Calculated properties

MgPb<sub>3</sub> (Pm-3m) by PBE (remark: doubtful) → DOS near E<sub>F</sub> (about ±0.2 eV) 0.339 states/eV per atom
AlB<sub>2</sub>N<sub>2</sub>P (P3m1) by PBE → CBM effective mass 0.41 m_e
Fe2CoNi (P4/mmm) by r2SCAN (remark: doubtful: it includes the strain energy of another functional's geometry) → E<sub>form</sub> -0.1 eV/atom
AsNi<sub>2</sub>P (P-6m2), under biaxial strain of +3% in the (0001) plane, other dimensions fixed by PBEsol → softest optical mode frequency at q = 0 (negative if unstable) 68.99 cm-1